Computed values

As1 In2 N1 (P4/mmm), at 8 GPa; DFT (LDA); calculated band gap 0.00 eV
C6 Cr1 Si4 Ti1 (Pmm2); DFT-PBEsol; density of states within about 0.4 eV of the Fermi level 0.261 states/eV per atom; spin polarisation near the Fermi level 21.16 %; shear modulus (Hill average) 93.61 GPa; Young's modulus (Hill average) 242.9 GPa; largest spin moment on one atom 0.931 μB; Poisson's ratio (Hill average) 0.297